When the tungsten-magnesium pair (W<sub>In</sub>–Mg<sub>Zn</sub>) in InGaZnO<sub>4</sub> (P2/m, monoclinic) (Ga and Zn ordered in rows, charge +2, spin 1/2, on the In site with 6 O at a mean 2.19 Å, about C1 symmetry, nucleus: Zn with 4 O at 1.96 to 2.06 Å, 3.57 Å from the atom with the most spin) is calculated with r2SCAN on HSE06 geometries (remark: sensitive to the k-mesh; the isotropic part lacks core polarization), the a<sub>iso</sub>(⁶⁷Zn) is 4.55 MHz and the Zn-67 anisotropic HFCC A<sub>dip</sub> (A∥ = A<sub>iso</sub> + 2A_dip) is 0.28 MHz.
When the vacancy-sulfur pair (V<sub>Zn</sub>–S<sub>O</sub>) in wurtzite ZnO (P6<sub>3</sub>mc, hexagonal) (charge +1, spin 1/2, about C1 symmetry, nucleus: Zn with 3 O at 1.92 to 1.93 Å and 1 S at 2.69 Å, 2.69 Å from the atom with the most spin) is calculated with r2SCAN on HSE06 geometries (remark: the isotropic part lacks core polarization), the a<sub>iso</sub>(⁶⁷Zn) is 7.62 MHz and the Zn-67 anisotropic HFCC A<sub>dip</sub> (A∥ = A<sub>iso</sub> + 2A_dip) is 4.26 MHz.
We ran DD-PBE0 on HSE06 geometries on the hydrogen-zinc pair (H<sub>i</sub>–Zn<sub>Al</sub>) in sapphire (Al<sub>2</sub>O<sub>3</sub>) (charge -1, spin 1/2, about C3 symmetry, nucleus: Zn with 1 H at 1.77 Å and 6 O at 1.99 to 2.15 Å, part of the defect, 1.77 Å from the atom with the most spin) (remark: this charge is never the stable one; the isotropic part lacks core polarization) and found that its a<sub>iso</sub>(⁶⁷Zn) is -11.3 MHz and its Zn-67 anisotropic HFCC A<sub>dip</sub> (A∥ = A<sub>iso</sub> + 2A_dip) is 6.38 MHz.
We ran HSE06 on the zinc-bismuth pair (Zn<sub>Si</sub>–Bi<sub>Si</sub>) in c-Si (charge 0, spin 1/2, about Cs symmetry, nucleus: Zn with 3 Si at 2.33 to 2.44 Å and 1 Bi at 2.66 Å, part of the defect, 2.44 Å from the atom with the most spin) (remark: probably depends on the cell's size; the isotropic part lacks core polarization) and found that its a<sub>iso</sub>(⁶⁷Zn) is -21.6 MHz and its Zn-67 anisotropic HFCC A<sub>dip</sub> (A∥ = A<sub>iso</sub> + 2A_dip) is 10.5 MHz.